| formula | space group | case | functional | remark | calculated energy gap [eV] |
|---|---|---|---|---|---|
| BaCeO2F2 | R3m | +1% biaxial strain in the (10-10) plane, other dimensions held | PBE | - | 1.8 |
| ordered Si$_{0.5}$Sn$_{0.25}$Ge$_{0.25}$ | P31m | -3% biaxial strain in (0001), no Poisson relaxation | r2SCAN | doubtful: the k-points may have missed a band edge, or a crossing of bands | 0.3 |
| Ge$_{3}$N$_{4}$ (germanium nitride) | I$\bar{4}$3d | -2.4% uniaxial deformation along [110] | HSE06@PBE | - | 3.4 |
| ordered Hg$_{0.25}$Zn$_{0.75}$S | Pm | 1.5 GPa | PBE0@PBE | - | 3.0 |